First-principles data

r²SCAN gives Sn dissolved interstitially in amorphous silicon nitride SiN:H with 20% H (charge 0, mean over cells' lowest sites) (remark: this method missed its lab check; the glass is a bond-switching model; the guest binds to a flaw of the glass in some cells) a nearest-neighbor distance of Sn of 1.79 Å.
r²SCAN gives an extra Sn atom in amorphous sp²-bonded BN (charge +1, mean over cells' lowest sites) (remark: this method missed its lab check; the glass is a bond-switching model; charge or spin leaves the guest in some cells) a nearest-neighbor distance of Sn of 2.13 Å.